{"compound": "Y5GeTe4", "system": "(001) film, about 9 Å thick, with Lu for the outermost Y", "method": "DFT-PBEsol", "work function [eV]": 3.23}
{"compound": "monoclinic Ca10PbSb5", "space_group": "C2/m", "system": "close dopant pair", "method": "PET-OMat-S (machine-learned potential)", "interaction energy of the pair (negative for attraction) [eV]": 0.002}
{"compound": "monoclinic Sb2AsS2", "space_group": "C2/m", "system": "Rh_Sb center (3-fold site), substituted fraction x = 1/12", "method": "rev-vdW-DF2", "density of states within about 0.4 eV of the Fermi level [states/eV per atom]": 0.076}
{"compound": "La3TiAlS7", "space_group": "P63", "system": "Br substituting for S (site 3 of 3), 1 in 14", "method": "PBEsol+DMFT", "largest lasting moment of a d shell in the paramagnet [μB]": 1.801, "largest instantaneous moment of a d shell [μB]": 2.149}
{"compound": "L10 VIr", "space_group": "P4/mmm", "system": "Mo_V center, substituted fraction x = 1/16", "method": "optB88-vdW", "remark": "doubtful: it includes the strain energy of another functional's geometry", "substitution energy [eV]": 0.49}
{"compound": "V3Cu2", "space_group": "I4/mmm", "system": "Pd substituting for Cu, 1 in 10", "method": "DFT-HSE06", "remark": "doubtful: it includes the strain energy of another functional's geometry", "substitution energy [eV]": -0.95}
{"compound": "RuIn2", "space_group": "P4/mmm", "system": "Cd substituting for In, 1 in 16", "method": "PET-MAD-S 1.6 (machine-learned potential)", "substitution energy [eV]": 0.49}
{"compound": "Ti4Al3", "system": "slab cut parallel to the (0001) plane, around 11 angstroms thick, outermost aluminum swapped out for silicon", "method": "DFT-r2SCAN", "remark": "doubtful", "spin polarisation near the Fermi level [%]": -2.97, "largest spin moment on one atom [μB]": 1.065}
{"compound": "orthorhombic TaMo", "space_group": "Pmmm", "system": "(001) slab, t_film = 11.4 Å", "method": "DFT-PBEsol", "surface energy [J/m²]": 2.84}
{"compound": "MgO2", "space_group": "Pa-3", "system": "Lu substituting for Mg, 1 in 16", "method": "DFT (LDA)", "net spin moment of the cell [μB]": 1, "largest spin moment on one atom [μB]": 0.056}
{"compound": "monoclinic Sr3Ir2Ga4", "space_group": "C2/m", "method": "DFT-HSE06", "density of states within about 0.2 eV of the Fermi level [states/eV per atom]": 0.480}
{"compound": "monoclinic CsKAgSb", "space_group": "P2_1/m", "system": "V_Sb× center, 32-atom supercell", "method": "DFT-r2SCAN", "remark": "doubtful: the moment doesn't fit the electron count, so bands are partly filled on this k-mesh", "net spin moment of the cell [μB]": 0.500, "largest spin moment on one atom [μB]": 0.030}
{"compound": "Nb2Mo3N5", "space_group": "P-6m2", "system": "neutral Mo vacancy (site 1 of 2), 40-atom cell", "method": "DFT-HSE06", "density of states within about 0.4 eV of the Fermi level [states/eV per atom]": 0.280}
{"compound": "rhombohedral Pd5Ni", "space_group": "R32", "system": "Ag_Pd center (next to 3 Ni and 9 Pd), substituted fraction x = 1/20", "method": "DFT-HSE06", "density of states within about 0.4 eV of the Fermi level [states/eV per atom]": 0.607, "spin polarisation near the Fermi level [%]": -51.69, "net spin moment of the cell [μB]": 9.938, "largest spin moment on one atom [μB]": 1.575}
{"compound": "tetragonal Y2Sb", "space_group": "P4/nmm", "system": "(001) slab, t_film = 8.4 Å", "method": "GAM", "theoretical band gap [eV]": 0.00}
{"compound": "tetragonal Ca2AgGa3Al4", "space_group": "P-4m2", "system": "Ca_i× center, 30-atom supercell", "method": "r²SCAN+SOC", "density of states within about 0.4 eV of the Fermi level [states/eV per atom]": 0.265}
{"compound": "monoclinic AuSnSbTe3", "space_group": "P2_1/m", "method": "DFT-PBEsol", "lattice constant a [Å]": 8.363, "lattice constant b [Å]": 4.282, "lattice constant c [Å]": 9.869}
{"compound": "tetragonal Ti2Ge", "space_group": "P4/nmm", "system": "(001) slab, t_film = 14.2 Å", "method": "DFT-PBEsol", "work function [eV]": 3.74}
{"compound": "trigonal Zr2Ni12Si7", "space_group": "P-3", "system": "Zn_Si center (6-fold site), substituted fraction x = 1/14", "method": "DFT-HSE06", "remark": "doubtful: the average over energy may be far from the value at the Fermi level itself, and can even change the other way", "density of states within about 0.4 eV of the Fermi level [states/eV per atom]": 0.284}
{"compound": "MgZnSiO4", "space_group": "C2/m", "system": "neutral Mg vacancy (site 1 of 2), 28-atom cell, from the pure elements", "method": "DFT-r2SCAN", "formation energy [eV]": 8.87}
{"compound": "cubic Hf3VN4", "space_group": "Pm-3m", "method": "DFT-PBEsol", "remark": "not the ground state", "density of states within about 0.4 eV of the Fermi level [states/eV per atom]": 0.421, "spin polarisation near the Fermi level [%]": 29.13, "shear modulus (Hill average) [GPa]": 166.5, "Young's modulus (Hill average) [GPa]": 414.2, "largest spin moment on one atom [μB]": 1.390, "energy of mixing from HfN and VN in the Fm-3m structure [meV/atom]": 39.71}
{"compound": "tetragonal TiNb3", "space_group": "P4/mmm", "method": "DFT-r2SCAN", "lattice constant a [Å]": 4.655, "lattice constant c [Å]": 3.271}
{"compound": "monoclinic MgSn3Zn4O8", "space_group": "Pm", "system": "N_O center (site 8 of 8), substituted fraction x = 1/16", "method": "rVV10", "substitution energy [eV]": 4.30}
{"compound": "Zr5Sb3Se", "space_group": "P63/mcm", "system": "neutral Se interstitial, 36-atom cell", "method": "DFT-PBEsol", "density of states within about 0.4 eV of the Fermi level [states/eV per atom]": 0.571}
{"compound": "tetragonal CoCu7", "space_group": "I4/mmm", "system": "V_Cu× center (site 1 of 3), 32-atom simulation cell, Cu-rich chemical potentials", "method": "DFT-PBEsol", "formation energy [eV]": 1.34}
{"compound": "monoclinic Mg2Cd2ZnS5", "space_group": "Cm", "method": "SevenNet-l3i5 (machine-learned potential)", "volume [Å³ per atom]": 23.6}
{"compound": "InAl2NP2", "space_group": "I-4m2", "system": "neutral N vacancy, 30-atom cell, from the pure elements", "method": "DFT-r2SCAN", "formation energy [eV]": 3.27}
{"compound": "SrTeO4", "space_group": "P2/c", "system": "(010) surface, 12.1 Å film", "method": "DFT-r2SCAN", "electron affinity [eV]": 3.18}
{"compound": "cubic V2MoMn", "space_group": "Fm-3m", "method": "PET-OMat-S (machine-learned potential)", "longitudinal speed of sound in a polycrystal [km/s]": 6.418, "transverse speed of sound in a polycrystal [km/s]": 3.253, "elastic Debye temperature [K]": 459.3}
{"compound": "orthorhombic AsO2", "space_group": "Pnma", "system": "two-dimensional crystal, 2 ML", "method": "HSEsol", "theoretical band gap [eV]": 5.31}
{"compound": "monoclinic Rb2SrSn2Se4", "space_group": "C2/m", "method": "HISS", "theoretical band gap [eV]": 1.30}
{"compound": "tetragonal ordered W1.5Mo1.5Ni", "space_group": "P4mm", "system": "W_Ni× center (next to 4 Mo and 8 W), 32-atom supercell", "method": "DFT-HSE06", "density of states within about 0.4 eV of the Fermi level [states/eV per atom]": 0.632}